DFT results

formula  symmetry  case  functional  result
TiAl3  I4/mmm  Ni_Al, lowest-energy inequivalent site  r2SCAN  Ni Bader charge -1.49 e; atomic magnetic moment of nickel 0.0 Bohr magnetons; defect relaxation volume -5.0 Å^3; shortest Ni-Al interatomic distance 2.60 Å; shortest Ni-Ti interatomic distance 2.87 Å
one Ni atom on free-standing graphene with a single C vacancy, at 4% biaxial tension  -  where it lands  r²SCAN+rVV10  q_Bader(Ni) 0.61 e; atomic moment of nickel by Hirshfeld analysis 0.00 Bohr magnetons; net magnetic moment (spin) 0 Bohr magnetons; nearest-neighbor Ni–C distance 1.80 Å